## antifluorite Mg<sub>2</sub>Si, interstitial hydrogen (H<sub>i</sub>)
HSE06 results
remark: further charges may be stable
(+1/−1) level relative to the valence band maximum: 0.45 eV
(+1/−1) level's depth below the conduction band minimum: 0.11 eV

## GaAs, nickel atom occupying a gallium lattice site (NiGa)
HSE06 results
(−1/−2) level relative to the valence band maximum: 1.29 eV
(−1/−2) level's depth below the conduction band minimum: 0.06 eV
experiment: GaAs (F-43m): defect level above the valence band 1.03 eV (for Ni, 202 K, second acceptor, substitutional, ODLTS photoionization), defect level below the conduction band 0.4 eV (for Ni, second acceptor, substitutional, listed for 0 K, DLTS)

## Ba<sub>3</sub>SiO<sub>5</sub> (I4/mcm), native barium interstitial (Ba<sub>i</sub>)
r2SCAN with HSE06 band edges results
remark: further charges may be stable
(+2/0) level relative to the valence band maximum: 4.06 eV
(+2/0) level's depth below the conduction band minimum: 0.95 eV

## As<sub>2</sub>TeSe<sub>2</sub> (C2/m), vacancy on the tellurium sublattice (VTe)
DD-RSH-CAM results
remark: further charges may be stable; From another starting structure this defect rearranged the whole cell, so a lower form exists, its energies are upper limits, and its levels may be wrong. But that is only a suspicion, since that run was in the first supercell, whose crystal had moved, and may have been on another site
(+2/0) level relative to the valence band maximum: 0.47 eV
(+2/0) level's depth below the conduction band minimum: 0.43 eV

## AgCu2PSe4 (I-42m), terbium replacing silver
HSE06 results
remark: further charges may be stable; 4f levels left out
(+2/+1) level relative to the valence band maximum: 0.67 eV
(+2/+1) level's depth below the conduction band minimum: 0.58 eV
(+1/0) level relative to the valence band maximum: 0.69 eV
(+1/0) level's depth below the conduction band minimum: 0.56 eV

## rutile SnO<sub>2</sub> (P4<sub>2</sub>/mnm), chromium atom occupying a tin lattice site (CrSn)
r2SCAN with HSE06 band edges results
remark: this method failed its lab check on such levels
(+2/+1) level relative to the valence band maximum: 0.19 eV

## Cu<sub>2</sub>CdGeSe<sub>2</sub>S<sub>2</sub> (Fmm2), nitrogen atom occupying a selenium lattice site (NSe)
DD-RSH-CAM results
(0/−1) level relative to the valence band maximum: 0.96 eV
(0/−1) level's depth below the conduction band minimum: 0.64 eV

## ZnSnSbAs (Cc), vacancy on the antimony sublattice (VSb)
HSE06 results
(0/−1) level relative to the valence band maximum: 0.18 eV
(0/−1) level's depth below the conduction band minimum: 0.34 eV

## corundum-type Mg<sub>4</sub>Nb<sub>2</sub>O<sub>9</sub>, niobium-on-magnesium antisite (NbMg), site 4d at 1/3 2/3 0.31
r2SCAN with HSE06 band edges results
(0/−1) level relative to the valence band maximum: 4.61 eV
(0/−1) level's depth below the conduction band minimum: 0.66 eV
(−1/−2) level relative to the valence band maximum: 5.22 eV
(−1/−2) level's depth below the conduction band minimum: 0.05 eV

## Cu<sub>2</sub>TiTe<sub>3</sub> (C2/m), native copper interstitial (Cu<sub>i</sub>)
HSE06 results
(+1/0) level relative to the valence band maximum: 0.03 eV
(+1/0) level's depth below the conduction band minimum: 0.37 eV
(0/−1) level relative to the valence band maximum: 0.23 eV
(0/−1) level's depth below the conduction band minimum: 0.17 eV

## pyrite PtN<sub>2</sub>, oxygen atom occupying a nitrogen lattice site (ON)
DD-RSH-CAM results
(+1/0) level relative to the valence band maximum: 1.40 eV
(+1/0) level's depth below the conduction band minimum: 0.65 eV

## SrSnO3 (Imma), Al on Sn's site
r2SCAN with HSE06 band edges results
remark: further charges may be stable; The perfect crystal gains by a distortion that a defect or a carrier set off in another calculation, so it is probably unstable at 0 K, and these numbers are for the undistorted form
(+2/0) level relative to the valence band maximum: 0.77 eV
(+2/0) level's depth below the conduction band minimum: 2.70 eV

## bixbyite In2O3 (Ia-3), interstitial Cr
DD-RSH-CAM results
(+4/+3) level relative to the valence band maximum: 0.17 eV
(+4/+3) level's depth below the conduction band minimum: 3.51 eV

## BaSrCu<sub>2</sub>Se<sub>2</sub>F<sub>2</sub> (P4mm), vanadium atom occupying a copper lattice site
r2SCAN with HSE06 band edges results
(−1/−2) level relative to the valence band maximum: 2.48 eV
(−1/−2) level's depth below the conduction band minimum: 0.04 eV

## baryte (BaSO<sub>4</sub>), native oxygen interstitial (O<sub>i</sub>)
r2SCAN with HSE06 band edges results
(+2/+1) level relative to the valence band maximum: 0.36 eV

## InAl<sub>4</sub>Sb<sub>5</sub> (Imm2), vacancy on the indium sublattice (VIn)
HSE06 results
(−1/−2) level relative to the valence band maximum: 0.57 eV